DFT results

When a neutral aluminum antisite on the phosphorus site (Al_{P}) in Al3Ga2PAs4 in R3m, #160 (70-atom cell, from the pure elements) is calculated with PET-OMat-S (machine-learned potential), the formation energy is 2.67 eV.